DFT results

Task: estimate the DFT-r2SCAN result for Sc3Ir2Ag [P4/mmm].
Answer: states at Fermi level with spin-orbit coupling 0.40 per eV per atom

Task: estimate the r²SCAN+rVV10 result for La2YZrAs4 [P2/m] (remark: metallic, and in good metals electrons carry most of the heat).
Answer: bulk over shear modulus 1.60, longitudinal sound speed 5.09 km/s, transverse sound speed 2.97 km/s, mean sound speed 3.29 km/s, Debye temperature 334 K and minimum lattice thermal conductivity 0.71 W/(m K)